r²SCAN+rVV10 gives the ligand transfer F* + Si(CH3)4 → CH3* + SiF(CH3)3, which hands CH3 to a top Pb atom (originally bonded to 7 F) on β-phase PbF2(111) (1.35 nm² cell) (remark: this method missed its lab check on barriers; a lower path may exist; a surface atom is also pulled from its site; may include a rearrangement of the surface) an Ea,rev (from the adsorbed products) of 1.14 eV. RPBE//r²SCAN+rVV10 predicts that the etch step Cl(g) → Cl (on the site's own Si), with the surface's Ge-Si parted (the first reaction of Cl• near the Si-Si back bond of (*Ge)(*Si)SiCl2; once the site has reacted with 1 Cl2) on Si0.5Ge0.5(100)-2×1 capped with one Cl per dimer atom (1.22 nm² cell) (remark: r2SCAN+rVV10 missed its lab check on barriers; another bond may react more easily; includes the strain of a crowded layer; one random arrangement of the alloy; semilocal DFT tends to lower or remove radicals' barriers; the etchant has already bound at the start; the saddle covers only part of the step; the saddle may be that of another motion) has a reverse reaction barrier of 1.25 eV. r²SCAN+rVV10 gives the etch step (*Si)SiF3 + Br(g) → *Si• + SiBrF3(g) (Br• breaking the last Si-Si back bond; once the site has reacted with 2 F2) on Si(100)-(2×1), with one F on each dimer atom (1.18 nm² cell) (remark: this method missed its lab check on barriers; a barrierless path may exist; its electronic state is in doubt; semilocal DFT tends to lower or remove radicals' barriers) an Ea,rev (from the adsorbed products) of 2.32 eV and an effective activation energy Ea,eff (largest uphill climb from any state to a later one, desorption included) of 0.50 eV. r²SCAN+rVV10 predicts that the reaction O-H* + SnBr4 → O-SnBr3* + HBr (first ligand exchange) on hydroxylated wurtzite ZnO(0001), with 5.6 bridging OH per nm² (1.08 nm² cell) (remark: this method missed its lab check on barriers; a higher saddle may lie on the way; the polar slab has an unscreened field; the saddle covers only a later part of the step; the saddle covers only part of the step; the saddle may be that of another motion) has an activation energy of the reverse reaction starting from the adsorbed products of 0.02 eV. r²SCAN+rVV10 gives a Si dangling bond (backed by two Si and one O) near the interface of SiO2 on Si(001) (1.2 Å into the Si from interface 1, total charge 0, reaction: Si• + NH3 → Si-NH2 + H) (remark: one path at one site in one model; the bonds that change differ from those named; the released atom ends up bonded, not free; only one step of a longer route, starting from an intermediate; the products have a lower arrangement; not checked against measurements) an Ea,rev of 0.37 eV. rev-vdW-DF2//r²SCAN+rVV10 gives the reaction Mg(C5H5)2(g) + H* → MgC5H5* + C5H6(g) (exchange with a surface group; the molecule's C atom bonds to the surface group's H atom, and the rest of the molecule stays on the surface) at a surface N adatom on H-covered Al0.25Ga0.75N(0001)-2×2 with N adatoms (1.04 nm² cell) (remark: not checked against measurements; a higher saddle may lie on the way; one random arrangement of the alloy; the saddle covers only a later part of the step; the saddle covers only part of the step) an activation energy of the reverse reaction starting from the adsorbed products of 0.55 eV. ωB97M-V//r²SCAN+rVV10 gives the etch step *GaCl2 + *N + HF(g) + HF(g) → *GaCl2-F + *N-H + HF(g), where F is shared with Ga and Ga (HF splitting its H-F bond over GaCl2 and N, with a second HF as the proton's relay) on GaN (0001) slab carrying 0.75 Cl per top Ga (1.05 nm² cell) (remark: not checked against measurements; a higher saddle may lie on the way; other bonds change too; the polar slab has an unscreened field; the product isn't quite the equation's; the saddle covers only a later part of the step; the saddle covers only part of the step) a reverse barrier from an intermediate of 0.84 eV. rev-vdW-DF2//r²SCAN+rVV10 gives the reaction SiMe3Cl → SiMe3* + Cl* (dissociative adsorption) on m-HfO2(-111) (clean) (1.31 nm² cell) (remark: r2SCAN+rVV10 missed its lab check on barriers; a lower path may exist; the product has a lower form) an Ea,rev of 1.67 eV. RPBE//r²SCAN+rVV10 predicts that the reaction Sb(CH3)3(g) → Sb(CH3)2* + CH3* (dissociative adsorption) at two atoms of one trimer (bare As and bare As) on InAs(111)B-2×2 free of foreign adsorbates (1.92 nm² cell) (remark: r2SCAN+rVV10 missed its lab check on barriers; other bonds change too) has an Ea,rev of 1.59 eV. RPBE//r²SCAN+rVV10 predicts that the etch step (*N)2SiCl2 + HF(g) → (*N)SiCl2F + *NH (HF breaking the Si-N back bond; once the site has reacted with 1 HCl; the site also has a dative bond to *NH2) on β-Si3N4(0001) surface with 6.0 Cl atoms and 6.0 NH groups per nm² (1.50 nm² cell) (remark: r2SCAN+rVV10 missed its lab check on barriers; a barrierless path may exist; includes the relief of any strain from the step before; other bonds change too) has an Ea,rev of 3.01 eV. rev-vdW-DF2//r²SCAN+rVV10 gives the reaction O-Zr(NEtMe)3* → O-Zr(NEtMe)(NMeCHMe)* + HNEtMe (hydrogen transfer between ligands; following O-H* + Zr(NEtMe)4 → O-Zr(NEtMe)3* + HNEtMe; the grafted Zr is bonded to one O and one OH of the surface) on α-cristobalite SiO2(101) slab with 4.9 single Si–OH groups per square nanometer of surface (1.63 nm² cell) (remark: not checked against measurements; other bonds change too) an Ea,rev (from adsorbed products) of 0.82 eV and a maximum rise in energy from any state to a later one on the full reaction and desorption profile of 1.63 eV. r2SCAN gives a Ge dangling bond bonded to two Si atoms and one Ge atom near the interface between SiO2 and fully relaxed Si0.25Ge0.75(001) (1.4 Å into the Si0.25Ge0.75 from interface 1, total charge 0, reaction: Ge• + NH3 → Ge-NH2 + H) (remark: one path at one site in one model; the released atom ends up bonded, not free; an end point may not be fully relaxed; the products have a lower arrangement; not checked against measurements) an Ea,rev of 0.71 eV. r²SCAN+rVV10 gives the etch step *Ga + *SbH2 + HCl(g) → *Ga-Cl + SbH3(g) (HCl turning SbH2 into SbH3; once the site has reacted with 2 HCl) on bare GaSb(110) slab (1.58 nm² cell) (remark: not checked against measurements; a higher saddle may lie on the way; the saddle covers only a later part of the step; the saddle covers only part of the step) a reverse barrier height measured from the adsorbed product state of 0.16 eV. HSE06-D3(BJ)//r²SCAN+rVV10 predicts that the ligand transfer F* + B(OCH3)3 → OCH3* + BF(OCH3)2, which hands OCH3 to a top La atom (originally bonded to 9 F) on LaF3 surface with (0001) orientation (1.33 nm² cell) (remark: r2SCAN+rVV10 missed its lab check on barriers; a higher saddle may lie on the way; a lower path may exist; the saddle covers only a later part of the step; the saddle covers only part of the step) has an Ea,rev (from the adsorbed products) of 0.87 eV. r2SCAN gives the •As(Ga2As) dangling bond near the Al2O3/GaAs(001) interface with As termination (1.2 Å into the GaAs from interface 1, the upper As-terminated (001) face of GaAs against Al2O3, total charge 0, reaction: As-H → bare As + H in a nearby bond) (remark: one path at one site in one model; the products have a lower arrangement; not checked against measurements) an Ea,rev of 0.62 eV and a ΔE_rxn of 0.41 eV. r2SCAN gives an O vacancy near the interface of amorphous Al2O3 on amorphous SiO2 (5.2 Å into the amorphous Al2O3 from interface 1, total charge 0, reaction: among the atoms of the O vacancy + H2, a step that breaks Al-O, Al-H, Al-H, Al-O, Al-H and Al-O and forms Al-O, Al-O, Al-O and Al-H) (remark: one path at one site in one model; a more direct path may be much lower; the climb out of an intermediate well exceeds this barrier; more than one step, with one saddle converged; the products have a lower arrangement; the end differs between HSE06 and r2SCAN; not checked against measurements) an Ea,rev of 0.32 eV. r²SCAN+rVV10 predicts that the reaction PH2* + H* → PH* + H2(g) (elimination from an adsorbed fragment; the group's H leaves with the other site's H) at two bonded surface atoms (Ge-PH2 and Ge-H) on otherwise H-covered Ge(110) (1.36 nm² cell) (remark: not checked against measurements; the path's product lies well above the lowest) has an activation energy of the reverse reaction starting from the adsorbed products of 0.07 eV. RPBE//r²SCAN+rVV10 gives the etch step *AsH2 + *AsH → *As + AsH3(g) (AsH3 forming from AsH2 and a neighbouring AsH; once the site has reacted with 3 HCl) on bare GaAs(110) slab (1.35 nm² cell) (remark: not checked against measurements; the initial surface may have a lower form; the product's form varies between like surfaces) a reverse barrier height measured from the adsorbed product state of 0.54 eV. rev-vdW-DF2//r²SCAN+rVV10 gives the etch step *GaCl + HCl(g) → *GaCl-Cl + H (on 1 P), where Cl is shared with Ga (HCl splitting its H-Cl bond; once the site has reacted with 1 HCl) on clean (110) surface of GaP (1.25 nm² cell) (remark: not checked against measurements; a higher saddle may lie on the way; the saddle covers only a later part of the step; the saddle covers only part of the step) a reverse reaction barrier of 0.04 eV. HSE06-D3(BJ)//r²SCAN+rVV10 gives the etch step *AlF + HCl(g) → *AlF-Cl + H (on 1 N), where Cl is shared with Al (HCl splitting its H-Cl bond) on AlN(0001) with ¾ ML of F (1 ML = one per top Al) (at a site with one Al that starts bonded to F at 1.67, N at 1.91, N at 1.93 and N at 1.93 Å, 1.00 nm² cell) (remark: not checked against measurements; a higher saddle may lie on the way; a lower path may exist; the molecule first splits at other atoms; the polar slab has an unscreened field; the product isn't quite the equation's; the saddle covers only a later part of the step; the saddle covers only part of the step) a reverse barrier from an intermediate of 1.20 eV. HSE06-D3(BJ)//r²SCAN+rVV10 predicts that the reaction BH2* → BH* + H* (decomposition of an adsorbed fragment; the group's H moves to a surface C atom that is bonded to its site) at the two atoms of one dimer (C-BH2 and bare C) on otherwise H-covered diamond(001)-2×1 (1.01 nm² cell) (remark: r2SCAN+rVV10 missed its lab check on barriers; other bonds change too; the surface rearranged as it relaxed) has an Ea,rev of 0.82 eV. rev-vdW-DF2//r²SCAN+rVV10 gives the etch step *WOF3 + *F → WOF4(g) (the W is an adatom, and takes F from the terrace) on W(110) with 3.5 F per nm² on its terrace (1.13 nm² cell) (remark: not checked against measurements; a higher saddle may lie on the way) an Ea,rev (from the adsorbed products) of 0.24 eV. HSE06 predicts that Ge DB with Ge_2O backbonding near the GeO2/Ge(001) interface (0.9 Å into the Ge from interface 1, total charge 0, reaction: Ge• + HF → Ge-F + H) (remark: one path at one site in one model; a route with other bond changes is lower; the path isn't fully converged; the climb out of an intermediate well exceeds this barrier; more than one step, with one saddle converged; the path dips below its end; not checked against measurements) has an Ea,rev of 0.21 eV. r2SCAN predicts that a regular Hf-O bond near the interface of HfO2/nitrided SiO2 on Si(001) (1.1 Å into the amorphous SiO2 from interface 2, the first interface of SiO2 with HfO2, total charge 0, reaction: Hf-O + HF → Hf-F + H-O) (remark: one path at one site in one model; may include a change elsewhere in the stack; the end is hardly a minimum; no saddle lies above both ends; not checked against measurements) has an Ea,rev of 0.00 eV.